| compound | space group | functional | remark | mixing energy relative to FeSi and FeTi in the Pm-3m structure [meV per atom] |
|---|---|---|---|---|
| Fe3SiTi2 | P-3m1, #164 | rSCAN | doubtful: it includes the strain energy of another functional's geometry | -176.1 |